Simulation summary

Within r2SCAN meta-GGA, Zr3Ti2Ga3 (P6_3/mcm, No. 193) is found to have a saturation magnetization of 0.14 T and a spin polarization P at the Fermi energy of -46 %. V5Ru6Ga (Cmmm, No. 65) was studied in r2SCAN meta-GGA, where its saturation magnetization equals 0.22 T and its spin polarization P at the Fermi energy equals 64 %. Ti2CrSi2 (P4/mbm, No. 127) was studied in r2SCAN meta-GGA, where its saturation magnetization equals 0.086 T and its spin polarization P at the Fermi energy equals 14 %. Within r2SCAN meta-GGA, Ti5MoMn6 (Immm, No. 71) is found to have a saturation magnetization of 0.22 T and a spin polarization P at the Fermi energy of -74 %. Within r2SCAN meta-GGA, CaFe4P12 (Im-3, No. 204) is found to have a saturation magnetization of 0.081 T and a spin polarization P at the Fermi energy of -83 %. Within r²SCAN+U, CrPaF6 (I4/mmm, No. 139) is found to have a saturation magnetization of 0.37 T. Within r2SCAN meta-GGA, CrCoAs2 (P-3m1, No. 164) is found to have a saturation magnetization of 0.64 T and a spin polarization P at the Fermi energy of 59 %. Rb2CoPdCl6 (R-3m, No. 166) was studied in r²SCAN+U, where its saturation magnetization equals 0.048 T. Within r2SCAN meta-GGA, LiPb2OsO6 (P21/c) is found to have a saturation magnetization of 0.091 T and a spin polarization P at the Fermi energy of 84 %. Within r2SCAN meta-GGA, η-carbide Mo3Mn3C is found to have a saturation magnetization of 0.37 T and a spin polarization P at the Fermi energy of 14 %. MnNi5Pt2 (Pbam, No. 55) was studied in r2SCAN meta-GGA, where its saturation magnetization equals 0.99 T and its spin polarization P at the Fermi energy equals -63 %. Within r2SCAN meta-GGA, Rb3La3PuO8 (R-3m, No. 166) is found to have a saturation magnetization of 0.15 T. Within r²SCAN+rVV10, C14H32B2MnO18 (P-1, No. 2) is found to have a saturation magnetization of 0.10 T. Within r²SCAN+U, Ag3Ni2PtO6 (C2/m, No. 12) is found to have a saturation magnetization of 0.24 T and a spin polarization P at the Fermi energy of 100 %. Ni2Pd3Cu (P4/mmm) was studied in r2SCAN meta-GGA, where its saturation magnetization equals 0.39 T and its spin polarization P at the Fermi energy equals -73 %. Within r2SCAN meta-GGA, MoCoNi14 (Amm2) is found to have a saturation magnetization of 0.64 T and a spin polarization P at the Fermi energy of -66 %. K2CeCrSe4 (P2/m, No. 10) was studied in r²SCAN+rVV10, where its saturation magnetization equals 0.21 T and its spin polarization P at the Fermi energy equals 100 %. Within r2SCAN meta-GGA, UFe3B2 (P6/mmm, No. 191) is found to have a saturation magnetization of 0.22 T and a spin polarization P at the Fermi energy of -59 %. Cs2RhBr4F2 (I4/mmm, No. 139) was studied in r²SCAN+rVV10, where its saturation magnetization equals 0.043 T. ZnV2Se4 (I4_1/amd, No. 141) was studied in r2SCAN meta-GGA, where its saturation magnetization equals 0.32 T and its spin polarization P at the Fermi energy equals 100 %. Cu6OF11 (P1, No. 1) was studied in r2SCAN meta-GGA, where its saturation magnetization equals 0.058 T and its spin polarization P at the Fermi energy equals -90 %. Within r²SCAN+rVV10, CuPuH2Cl8 (P-1, No. 2) is found to have a saturation magnetization of 0.13 T. CrNi14Pt (P4/mmm, No. 123) was studied in r2SCAN meta-GGA, where its saturation magnetization equals 0.90 T and its spin polarization P at the Fermi energy equals -55 %. Sr6Bi2AsS (P21/c) was studied in r²SCAN+rVV10, where its saturation magnetization equals 0.031 T and its spin polarization P at the Fermi energy equals 92 %.